DFT results

When CdAl$_{4}$As$_{4}$Te in R3m, no. 160 is calculated with PET-OMat-S (machine-learned potential) (remark: without LO-TO splitting), the top zone-centre optical mode is 359 cm^-1.
When TaNb2W3 in Amm2 is calculated with GGA-PBEsol (remark: without LO-TO splitting), the top zone-centre optical mode is 243 cm^-1.
When AgBiOSe in P4/nmm, no. 129 ((110)-plane biaxial strain: +1.5%) is calculated with HSE06 (remark: without LO-TO splitting), the top zone-centre optical mode is 413 cm^-1.
We ran GGA-PBEsol on HfTaVSi6 in P2 (remark: without LO-TO splitting) and found that its top zone-centre optical mode is 418 cm^-1.
When ZrSn$_{3}$S$_{7}$Se in P3m1, no. 156 is calculated with rVV10 (remark: without LO-TO splitting), the top zone-centre optical mode is 328 cm^-1.
When TiV$_{2}$Sb in P4$_{2}$/mmc, no. 131 is calculated with SevenNet-0 (machine-learned potential) (remark: without LO-TO splitting), the top zone-centre optical mode is 306 cm^-1.
When GaAl2P3 in C2221 is calculated with GGA-PBEsol (remark: without LO-TO splitting), the top zone-centre optical mode is 445 cm^-1.
When Ga$_{3}$AlN$_{3}$As in R3m, no. 160 is calculated with r²SCAN (remark: without LO-TO splitting), the top zone-centre optical mode is 579 cm^-1.